First-principles data

Crystal	Space group	System	Functional	Remark	Result
H-covered Ge(100)-p(2×1) with all dimers doubly occupied (one H per dimer Ge)	-	C atom (in C6H18N3Sn; bonded to 3 H and N; one of 6 alike) of the adsorbed product of the step Ge-H* + Sn(NMe2)4 → Ge-Sn(NMe2)3* + HNMe2, adsorbed at a surface density of 0.78 × 10¹⁴ per cm²	r2SCAN ΔSCF on r2SCAN+rVV10 geometries	its lab check passed, but had no case like this; the product may have lower forms	C 1s binding energy (referenced to the vacuum level of the adsorbate-free surface, calibrated to one measured line) 289.80 eV
Ga1 In1 O4 Zn1	No. 10	F_i–F_i pair, ordered cation arrangement, net magnetization 0 μB (q = 0), 1 μB (q = -1), local-minimum rather than ground-state structure for q = 0	HISS	a lower electronic state was found; it has rearranged away from the named sites; one charge is never the lowest (negative U); one vibration describes it poorly; such barriers missed their lab check, and real ones can be far lower	classical barrier to electron trapping by the defect in charge state 0, from configuration-coordinate curves 1.86 eV; classical hole-capture energy barrier from the crossing of the configuration-coordinate curves, initial charge -1 0.80 eV
gaseous InBr3(C2H4)	-	name: tribromo(ethylene)indium	binary-encounter-Bethe (BEB) theory on Hartree-Fock orbitals with an ωB97M-V threshold	this method missed its lab check	maximum total electron ionization cross section σ_max 20.0 Å²
intermediate 1 in the scission of the Ta-O bond of Ta2O5 (cluster model TaO(OH)2-OTaO(OH)2) by H3PO4 in an aqueous medium	-	2 further explicit waters, etchant at 1 mol/L, a path on which the metal first binds the new group; at this point: with the bond whole and a new group other than water on the metal	B3LYP-D4/C-PCM	-	distance between the central Ta and the leaving O 2.029 Å
NH3* → NH2* + H* on Ru(0001) precovered with 11.8 F/nm²	-	slab cell with a surface area of 1.02 nm²	r2SCAN+rVV10//rev-vdW-DF2	the same calculation in rev-vdW-DF2 missed its lab check on clean surfaces' barriers; the barrier may be too high, as the path starts above the reactants' lowest state	activation energy from the adsorbed reactant 2.45 eV; transition-state energy relative to the separately adsorbed products 0.79 eV; transition-state energy relative to the gas-phase reactant 0.24 eV; ΔEa,app (covered − clean), with gas-phase reference states 0.30 eV
(OH + H)/Si(100)-(2×1) (one pair per dimer, all OH on one side of the row)	-	reacted C2H2 (inserted into a surface Si-Si bond), adsorbed at a surface density of 0.85 × 10¹⁴ per cm²	r2SCAN on r2SCAN+rVV10 geometries	the surface is metastable, as it has a lower form; other products may be lower	change in the vacuum energy level from the adsorbate-free to the adsorbate-covered surface -0.18 eV
cleavage of the W–O bond by HBr in water for the WO2(OH)-OWO2OH cluster model of WO3	-	3 additional explicit water molecules, 1 M preassociated etchant, incoming ligand binds to the metal first	ωB97M-V/C-PCM//B3LYP-D4	this method missed its lab check; the metal has fewer neighbors than in many solids, so may react far more easily than its film; the metal may hold too few waters; ωB97M-V's barriers on metals are below measured ones; forms with a further bridge, which can be much lower, were left out	Gibbs free energy barrier at 25 °C (largest rise from the reactants or any preceding minimum) 64.8 kJ/mol; log10 of the reaction rate per bond in 1/s from the Eyring equation at 25 °C with the preassociated etchant complex at 1 M 1.4
substitutional Si on Al sites at the IrAl(110)/O-terminated α-quartz SiO2(0001) coincidence interface	-	substituting at the Al site of greatest compression, areal density one solute per 1.27 nm², 10:6 cell matching, rotation angle 0°, SiO2 in-plane strains of 1.4% and -0.6%	r2SCAN	not checked against measurements; an idealized interface, with no sites tried inside the SiO2; the partner has distorted; the host has moments that may be an artifact	ΔE_seg from a substitutional site in bulk IrAl (negative = attractive) -0.80 eV
hydroxylated α-cristobalite SiO2(101) (single silanols, 4.9 OH/nm²)	-	band of the Si-O stretch of OH bonded to La and Si (mixed with the Si-O stretch of OH bonded to Si; the lower in wavenumber of 2 such; one mode per cell) at the reacting site after the step La-O-H* + HfCl4 → La-O-HfCl3* + HCl (earlier: LaCp3 binds at O-H and loses Cp as CpH, then H2O replaces the grafted group's Cp with OH, releasing CpH (twice)), 1.6 nm² per periodic cell	r2SCAN+rVV10	not checked against measurements; the product may have lower forms	infrared intensity per cell for polarization perpendicular to the surface 84 km/mol
cubic Y2O3	No. 206	Hf_Y–V_O pair, charge 0, spin 1/2, on the Y site with 6 O at a mean 2.28 Å, about C1 symmetry, nucleus: O with 4 Y at 2.23 to 2.31 Å, 2.31 Å from the atom with the most spin	PBEsol on HSE06 geometries	-	a_iso(¹⁷O) -8.85 MHz; electron–nuclear dipolar coupling constant T for ¹⁷O (A∥ = A_iso + 2T) -2.73 MHz; nuclear quadrupole coupling constant of ¹⁷O -1.08 MHz; atomic spin population (Voronoi partitioning) 0.056 electrons
interstitial H near the interfaces of the HfO2/SiO2 stack on Si(001)	-	0.5 Å inside a-SiO2, from interface 4, the lower Si(001)/a-SiO2 interface, bonded to 1 O in the +1 charge state and to 1 Si in the -1 state	HISS	one site in one model; its depth differs with its charge; the same calculation in HSE06 missed its lab check	defect level (+1/-1) above EV of silicon 0.68 eV
wurtzite CdSe	P63mc	Bi on Se's site	r2SCAN+rVV10 with HSE06 band edges	such peaks were too low in GaN; this method missed its lab check on levels	vertical emission energy for radiative hole capture by the -1 state 0.81 eV
amorphous InGaZnO_x (In/Ga/Zn molar ratio 1/2/1)	-	O atom (bonded to 1 Ga and 2 Zn; 3.14 Å from the defect) at interstitial H (charge -1; as H on metal; nearest metals Zn at 1.6 Å, Zn at 1.8 Å, Zn at 2.9 Å, In at 3.3 Å and Ga at 3.5 Å)	r2SCAN	such values missed their lab check; a learned potential made the glass; usually not the lowest form at this charge; includes a lasting rearrangement of the glass	¹⁷O quadrupolar coupling constant C_Q 4.19 MHz; quadrupolar asymmetry parameter ηQ 0.47
step SiCl2* → SiCl* + Cl* on Cl-precovered NiSi(111) (Ni/Si termination, 3.5 Cl nm⁻²)	-	slab cell with a surface area of 1.16 nm²	harmonic transition-state theory on RPBE//rev-vdW-DF2	the saddle has no imaginary mode on a rigid slab; the surface itself rearranges; any barrier to entering the layer is left out	log10 of the reactive sticking probability at 300 °C, assuming no blocking by the layer -0.6
near-interface O dangling-bond defect backed by a single Ge, for GeO2 on Ge(110)	-	1.8 Å into the amorphous GeO2 from interface 1, total charge 0, reaction: O-H → bare O + H in a nearby bond	HISS + transition-state theory with a kT/h prefactor	one path at one site in one model; not checked against measurements	log10 of the forward rate constant (s⁻¹) from the ZPE-corrected barrier at 125 °C -27.3; log10 of the forward rate constant (s⁻¹) from the ZPE-corrected barrier at 400 °C -10.6
[Pt(NH3)3(OH)]⁺(aq)	-	sq. planar, 2S + 1 = 1	ωB97M-V/SMD//B3LYP-D4 with no outer waters	-	ε_HOMO -8.927 eV; energy of the lowest unoccupied molecular orbital (which may be diffuse) 0.749 eV; solvation energy ΔE_solv in implicit solvent -323.2 kJ/mol; dipole moment (origin at the center of mass) 10.17 D
fluorinated monoclinic HfO2(-111), with 18.3 F per nm²	-	ligand transfer F* + Htfac → tfac* + HF (tfac = trifluoroacetylacetonate), which hands tfac to a top Hf atom (originally bonded to 5 F and 3 O), 1.31 nm² cell	HSE06-D3(BJ)//r2SCAN+rVV10	not checked against measurements; includes a rearrangement after desorption; the starting site has a lower form; the surface is metastable, as it has a lower form	energy change on desorption of the gaseous product -0.94 eV
complex of a Ga vacancy and 3 added H near the a-SiO2/a-InGaZnO4 interface	-	in the amorphous InGaZnO4, 2.6 Å away from interface 1	HSE06	one site in one model	net spin polarization N↑ − N↓ in charge state 0 0.00 μB
gaseous TaMeCl	-	name: chloro(methyl)tantalum	binary-encounter-Bethe (BEB) theory on G0W0 levels//ωB97X-D3(BJ)	not checked against measurements; a ground state's spin is unsure	total ionisation cross section σ_ion for 50 eV electrons 13.0 Å²; total ionisation cross section σ_ion for 70 eV electrons 13.2 Å²; total ionisation cross section σ_ion for 100 eV electrons 12.4 Å²; total ionisation cross section σ_ion for 200 eV electrons 9.49 Å²; total ionisation cross section σ_ion for 500 eV electrons 5.41 Å²; total ionisation cross section σ_ion for 1000 eV electrons 3.24 Å²
beta-Ga2O3	No. 12	N_O–V_O pair, O sites: CN = 3 to Ga, d_avg = 1.91 Å, and CN = 4 to Ga, d_avg = 2.01 Å, M = 0 μB (q = +1), 1 μB (q = 0), metastable at q = +1	r2SCAN + one-dimensional multiphonon theory with HSE06 coupling	one charge is never the lowest (negative U); one vibration describes it poorly; from an extrapolated curve; other routes probably dominate; such values missed their lab check badly, and real capture can be far faster	direct non-radiative multiphonon capture cross-section for electrons at 300 K, defect initially in charge state +1 2e-19 cm²
alpha-Al2O3	-	Cl_O–Ga_Al pair, charge 0, spin 1/2, about C1 symmetry, nucleus: Ga with 3 O at 1.90 to 2.03 Å and 1 Cl at 2.43 Å, part of the defect and with the most spin	r2SCAN on HSE06 geometries	this charge is never the stable one	⁶⁹Ga quadrupole coupling constant 39.9 MHz; atomic spin population (Voronoi partitioning) 0.448 electrons
surface step Si2Cl6* → SiCl2SiCl3* + Cl* on the Ni termination of δ-Ni2Si(100) (cell axes b < a < c) covered beforehand with 1.9 CH2CHCH2 per nm²	-	slab cell with a surface area of 1.05 nm²	harmonic transition-state theory on r2SCAN+rVV10//rev-vdW-DF2	the same calculation in rev-vdW-DF2 missed its lab check on clean surfaces' barriers; any barrier to entering the layer is left out; the saddle is mainly another motion than the bond's breaking; may be too fast, as any rise to the separated fragments isn't counted	log10 of the reactive sticking probability at 300 °C, assuming no blocking by the layer 0.0
cubic In2O3	-	Mg_In–Sn_In pair, minimum-energy configuration at every charge state	HSE06	the supercell may bias an open shell's anisotropy; not checked against measurements	lowest (most negative or least positive) strain derivative of the formation energy among defect orientations, (001) biaxial tension, charge state +1, Fermi level at the valence band maximum 41 meV/%; (dE_f/dε_∥)_max over orientations, (001) biaxial strain, tension positive, q = +1, EF = E_VBM 107 meV/%; minimum ∂E_form/∂ε over orientations, uniaxial tension along [110] with lateral relaxation, charge state +1, Fermi level at Ev -6 meV/%; strain coefficient of the formation energy (tension positive) for uniaxial loading along [110] with free lateral relaxation, most positive over orientations, charge +1, Fermi level at EV 62 meV/%
amorphous InGaZnO_x (In/Ga/Zn molar ratio 2/1/3)	-	O atom (bonded to 1 In, 1 Ga and 1 Zn; 3.04 Å from the defect) at an O vacancy (charge +2; the missing O was bonded to 2 Ga and 2 Zn; nearest metals Ga at 2.1 Å, Zn at 2.2 Å, Zn at 2.4 Å, Ga at 2.4 Å and Zn at 3.2 Å)	r2SCAN	not checked against measurements; a learned potential made the glass; without the cell's charged background, about 0.2 eV higher per unit of positive charge; with the core hole its sign may differ	initial-state oxygen 1s core-electron binding energy minus its mean value in the film without defects -0.26 eV; initial-state chemical shift of the O 1s XPS binding energy from the same atom's defect-free value 0.06 eV
monoclinic ZrO2	No. 14	N_O–Y_Zr pair, charge +3, at a 3-fold site of O, C1 symmetry, local vibrational mode: the highest of 2	r2SCAN	-	fractional contribution of the defect's nitrogen atom to the kinetic energy of the mode 0.61; mode kinetic energy fraction on O at 1.35 Å from the defect's N 0.26; mode kinetic energy fraction on O at 1.37 Å from the defect's N 0.13
a bilayer of GaSe-type Ga2SeTe (Te-Ga-Ga-Se from the bottom) on GaSe-type Ga2SeTe (Se-Ga-Ga-Te from the bottom) in AbbA BccB stacking	-	sites lettered from the bottom, anions in capitals	r2SCAN+rVV10	not checked against measurements	spacing of the atomic planes bounding the van der Waals gap 3.600 Å; electrostatic potential jump from the vacuum below to the vacuum above -28.2 mV; interlayer shear mode frequency in the rigid-layer approximation 12.1 cm-1; interlayer breathing mode frequency in the rigid-layer approximation 22.1 cm-1; electrostatic potential offset Δφ of the upper layer relative to the lower (averaged over atomic positions) -29.5 mV; electron transfer from the bottom layer to the top layer 0.83 ×10¹² cm⁻²
Al1 C1 V2	No. 194	N trapped at a vacancy of C, N adjacent to 6 V	r2SCAN	-	lowest of the three local vibrational mode energies of N (host atoms fixed) 68 meV; energy quantum of the second-highest of the three localised nitrogen vibrations with the host held fixed 74 meV; highest vibrational mode energy ħω of N (host atoms fixed) 74 meV
a shorted capacitor of polar (Pca21) HfO2 (001) between Ti-ended TiN(111) electrodes	-	8 cation planes thick, rock-salt TiN strained to fit the film, abrupt single-domain model, polarization counted from cubic fluorite, with 1/2 O added and 1/2 H added for each outermost cation at its top interface, polarized toward the top interface	r2SCAN+rVV10	not checked against measurements; includes any change in the interface's reconstruction	uncorrected OH incorporation energy at the interface, relative to the stoichiometric interface and to O2 and H2 at 0 K -6.62 eV per OH added
Mg1 Se4 Zn3	No. 215	point defect Ir_Mg, ordered alloy	DD-RSH-CAM	a charge may not be stable	highest stable defect charge state 3 e
Li-doped CdTe (F-43m, 9.0×10²⁰ cm⁻³, 6.25% of Cd sites substituted)	-	ordered array of charge-neutral dopants, undoped lattice constants from r2SCAN+rVV10	r2SCAN	not checked against measurements	mean linear eigenstrain of the cell -0.363 %; linear lattice strain per unit dopant concentration -4.02 Å3; computed strain-induced band-gap shift (dopant lattice strain only) 0.035 eV
Mg1 Se2 Zn1	No. 115	point defect H_Se, ordered alloy	HSE06	the host's gap may be too narrow; this method missed its lab check	charge-state transition level (+/-) referenced to the VBM 2.51 eV; charge-state transition level (+/-) under the CBM 0.43 eV
Co1 Si2	No. 225	point defect Ir_Si	r2SCAN	-	Bader charge on Ir -0.59 e; local magnetic moment on Ir 0 μB; defect relaxation volume 4.0 Å3; minimum Ir-Co distance 2.32 Å; minimum Ir-Si distance 2.69 Å